cubic scandium sesquioxide, W_i, in the growth limit that most favours this defect by r2SCAN with HSE06 band edges (remark: further charges may be stable) -> defect formation energy ΔHD,q (q = +6, EF = EV) -9.70 eV, defect formation energy ΔHD,q (q = +5, EF = EV) -8.09 eV, defect formation energy ΔHD,q (q = +4, EF = EV) -6.09 eV, defect formation energy ΔHD,q (q = +3, EF = EV) -3.71 eV, defect formation energy ΔHD,q (q = +2, EF = EV) -0.79 eV, defect formation energy ΔHD,q (q = +1, EF = EV) 2.29 eV
ordered Hf0.75Zr0.25O2 (I-42m), v_Hf, defect at 4d (0, 0.5, 0.25), synthesis conditions under which it forms most readily by r2SCAN with HSE06 band edges (remark: From another starting structure this defect rearranged the whole cell, so a lower form exists, its energies are upper limits, and its levels may be wrong) -> defect formation energy ΔHD,q (q = 0, EF = EV) 5.76 eV, defect formation energy ΔHD,q (q = -4, EF = EV) 12.87 eV